Within r2SCAN ΔSCF on r2SCAN+rVV10 geometries, a Br atom (bonded to Si) of intact adsorbed SiBr4 on bare Ru(0001) (coverage 0.99 per nm²) (remark: not checked against measurements; at best metastable, as a reacted form is lower) is found to have a Br 3d5/2 BE shift, initial-state part (adsorbate-free surface WF added, reference: Br bonded to Si in gas-phase SiBr4) of 1.10 eV.